Computed values

C solute at the Σ13(510)[001] symmetric tilt grain boundary of fcc Cu, interstitial solute, areal density 1.02 nm⁻²
functional: r2SCAN meta-GGA
d<sub>min</sub>(C-Cu): 1.95 Å
Bader charge on the carbon solute: -1.04 e
solute-induced expansion normal to the boundary (relative to the clean boundary): 0.03 Å